Simulation summary

HSE06 run on monoclinic zirconium dioxide (P2_1/c, #14), Hg dopant on a Zr site (Hg_Zr), charge -1, spin 1/2, about C1 symmetry, nucleus: O with 3 Zr at 2.15 to 2.24 Å and 1 Hg at 2.32 Å, 2.66 Å from the atom with the most spin (remark: this charge is never the stable one) finished: oxygen-17 hyperfine interaction tensor eigenvalue closest to zero = -5.34 MHz, principal component of A(¹⁷O) with the second-largest magnitude = -5.69 MHz, largest-magnitude principal value of the ¹⁷O hyperfine tensor = -56.6 MHz, core-polarization contribution to the ¹⁷O isotropic hyperfine coupling constant = 14.5 MHz
DD-PBE0 on HSE06 geometries run on hafnon (hafnium silicate), N dopant on an O site next to a F dopant on an O site (N_O–F_O), charge -1, spin 1/2, about Cs symmetry, nucleus: O with 1 Si at 1.65 Å and 2 Hf at 2.08 to 2.25 Å, 1.65 Å from the atom with the most spin, mean of 2 alike (remark: this charge is never the stable one) finished: ¹⁷O Fermi contact term = -33.8 MHz, axial component of the ¹⁷O hyperfine tensor, (A∥ − A_iso)/2 = -7.07 MHz, net spin within the atom's Voronoi cell = 0.046 electrons
RPBE on r2SCAN geometries run on Zr (zirconium) (P6_3/mmc, #194), Li in an interstitial position (Li_i) (remark: not checked against measurements) finished: dissolution energy of Li, referenced to bulk Li = 2.39 eV
r2SCAN+rVV10 run on one HCl molecule on free-standing monolayer h-BN with a triangular 16-atom hole (ten B and six N) whose 12 rim atoms are replaced by O, held in the shallow physisorption minimum on the upper side, the relaxed defect lacking up-down symmetry finished: height of its centre of mass above the sheet's mid-plane = 2.64 Å, centre-of-mass distance from the centre of the defect measured parallel to the sheet = 3.80 angstrom, angle between the line from the molecule's Cl to its H and the normal that points away from the sheet = 169 degrees, net charge of the molecule from Bader analysis = -0.02 e, shortest H(molecule)–O(sheet) distance = 2.21 angstrom, shortest Cl(molecule)–O(sheet) distance = 3.27 angstrom
r2SCAN run on amorphous Ga-Zn oxide (Ga:Zn = 1:1), Zn atom (bonded to 4 O; to 5 O without the defect; 2.14 Å from the defect) at an O vacancy (charge 0; the missing O was bonded to 1 Ga and 2 Zn; nearest metals Ga at 1.5 Å, Zn at 1.8 Å, Zn at 2.1 Å, Ga at 2.8 Å and Ga at 3.3 Å) (remark: not checked against measurements; a learned potential made the glass; with the core hole its sign may differ) finished: initial-state contribution to the Zn 1s binding energy shift from the average over Zn atoms in the defect-free film = 0.54 eV, initial-state ΔBE(Zn 1s) vs. the same atom without the defect = 0.51 eV
r2SCAN + T-matrix and Boltzmann transport run on zinc-blende GaSb (F-43m), W on Ga's site, charge +1, 2 unpaired electrons, no free-carrier scattering, 1e20 defects/cm³, 300 K, relaxation-time approximation (remark: this method missed its lab check on dopants that give free carriers; the defect's scattering is probably a little low; leaves out scattering by the defect's spin or reorientation) finished: phonon frequency f_50 at 50% of the accumulated κ_ph = 1.0 THz, MFP below which phonons contribute 50% of the lattice thermal conductivity = 330 nm
r2SCAN molecular dynamics run on aminated monoclinic HfO2(001), with 3.8 bridging NH2 and 3.8 bridging OH per nm², then modified (added HCl: 0.9 per nm²), recoil ejection of Cl from the surface, 1.06 nm² slab at 0 K, Cl launched at 6.103 eV along the outward normal from 0.25 Å below the top atom, 1 bond to substrate Hf, single run finished: restoring force on Cl at 8.8 fs = 1.28 eV/Å, restoring force on Cl at 19.3 fs = 1.25 eV/Å, restoring force on Cl at 28.3 fs = 1.04 eV/Å, restoring force on Cl at 38.8 fs = 0.86 eV/Å, restoring force on Cl at 50.8 fs = 0.72 eV/Å
HSE06-D3(BJ)//r2SCAN+rVV10 run on H-saturated diamond(111) with every topmost C atom capped by one H, etch step (*C)3CH + NF2(g) → (*C)3C• + NHF2(g) (NF2• taking H), cell area 0.88 nm² (remark: its k-points omit Γ, so the gap may be too wide) finished: slab LUMO energy vs. vacuum after reaction, with any gas-phase product removed = -1.51 eV
B3LYP-D4/C-PCM run on aqueous H2O2 oxidation of Si–H in Si(SiH3)2(OH)-H with HF present, a cluster model of Si, stepwise oxidation mechanism, with 3 additional explicit waters, etchant as a preformed complex at 1 M (remark: this method missed its lab check) finished: Gibbs free energy increase at 25 °C between the two points that define the ωB97M-V barrier = 99.1 kJ mol⁻¹
DD-PBE0 run on fluorine substituting for oxygen in amorphous indium zinc oxide with In:Zn = 5:1, O site originally coordinated by Zn (2.07 Å) and three In (2.16, 2.19 and 2.33 Å) (remark: a learned potential made the glass; not checked against measurements; one site in one model; one of its charges may have a lower form; includes a lasting rearrangement of the glass) finished: (-/+) level's depth below the conduction band minimum = -0.99 eV
r2SCAN+rVV10 run on polar orthorhombic (Pca21) ZrO2 with Al on 6.25% of the cation sites and Ta on 6.25% of the cation sites, clamped to the polar phase's (001) plane at 0% biaxial strain, in its own lowest orientation, one quasi-random Zr28Al2Ta2O64 cell finished: effective CN of O = 3.3, mean interatomic distance from O to its bonded neighbors = 2.115 angstrom
r2SCAN run on TiC (Fm-3m), interstitial He, another low site, He takes a site of C and pushes that atom out, He next to 6 Ti and 4 C, host C displaced off the lattice sites, 0.43 Å from the nearest ideal C site finished: Bader charge on He = -0.12 e, V_Bader(He) = 5.4 Å3